Calculated properties

According to r2SCAN with HSE06 band edges, an As_Zn center in strontium zinc arsenide SrZn2As2 (P-3m1) (under the most favorable growth conditions for the defect) (remark: further charges may be stable) has an energy of defect formation with the Fermi level at the gap centre of 1.84 eV.
According to r2SCAN with HSE06 band edges, a Zr_Nd center in Nd(IO3)3 (P21/c) (in equilibrium with the competing phases the host would decompose into) has an energy of defect formation with the Fermi level at the gap centre of 2.05 eV.
At the r2SCAN with HSE06 band edges level, a Sn_Bi center in BiCuOSe (P4/nmm) (under the most favorable growth conditions for the defect) shows an energy of defect formation with the Fermi level at the gap centre of 1.14 eV.
At the r2SCAN with HSE06 band edges level, a Sr_Ba center in barium strontium tungsten oxide Ba2SrWO6 (C2/m) (under the most favorable growth conditions for the defect) (remark: further charges may be stable) shows an energy of defect formation with the Fermi level at the gap centre of 0.12 eV.